Q: What does PBEsol give for rhombohedral InGaO3 (R32)?
A: The density is 6.886 g/cm3, the mean nearest-neighbour distance is 2.031 Å, the lattice constant a is 5.284 Å, the unit-cell edge length c is 13.92 Å and the Ga–neighbour distance averaged over the 6 closest atoms is 2.028 Å.

Task: estimate the PBE result for silicon on the scandium site in a sheet of ScTeCl (biaxial strain ε∥ = +1%, Si doping level 8.33%) (remark: doubtful).
Answer: electron affinity χ 4.2 eV

Task: estimate the LDA result for L10 AuCu(110) (P4/mmm) (slab thickness = 4.0 Å).
Answer: work function Φ 5.4 eV

Q: What does r2SCAN give for a neutral N vacancy (next to 3 In and 3 Sc) in ScInAlN3 (P3m1) (24-atom cell, from the pure elements) (remark: doubtful: it includes the strain energy of another functional's geometry)?
A: The formation energy E_f is 3.3 eV.